Simulation summary

Within DFT-PBEsol, CaPtP (space group P-6m2) is found to have an electron-phonon resistivity at 300 K of 23 μΩ-cm. Within PBEsol on HSE06 bands with spin–orbit coupling, CdI2-type SiS$_{2}$ (+1.5% uniaxial strain along [11-20]) is found to have a 300 K electron mobility averaged over x, y and z of 144.2 cm² V⁻¹ s⁻¹, an electron mobility μ$_{e}$ in the loading direction at T = 300 K of 299.5 cm² V⁻¹ s⁻¹ and an average electron mobility perpendicular to the stress at 300 K of 66.56 cm² V⁻¹ s⁻¹. MgAgSe$_{2}$O$_{6}$ (space group No. 12) was studied in SevenNet-l3i5 (machine-learned potential), where its shear modulus (VRH average) equals 14.73 GPa, its VRH Young's modulus equals 39.26 GPa, its Poisson's ratio (Voigt–Reuss–Hill average) equals 0.332, its polycrystalline longitudinal sound velocity equals 3.799 km s⁻¹, its polycrystalline shear wave velocity equals 1.904 km s⁻¹ and its θ$_{D}$ from the mean sound velocity equals 253.5 K. MgYAu$_{2}$Zn$_{2}$ (space group No. 164) was studied in vdW-DF-C09, where its theoretical bandgap equals 0.0 eV.